Computed values

[PBE+D3(BJ)] monoclinic sodium bisulfide (NaSH) (P2_1/m): relative energy E_rel (reference: Pbcm structure) = -4.71 meV atom⁻¹
[rev-vdW-DF2] tetragonal lead monoxide: relative energy E_rel (reference: Pbcm structure) = -4.21 meV atom⁻¹
[DFT (PBE)] hexagonal tungstic oxide (P6/mmm): relative energy E_rel (reference: Pbcm structure) = 33.00 meV atom⁻¹